r²SCAN+rVV10 gives α-CuV2O6 [P-1] a magnetic energy difference ΔE = E_other − E_FM (lowest-energy other order) of -10.4 meV per magnetic atom.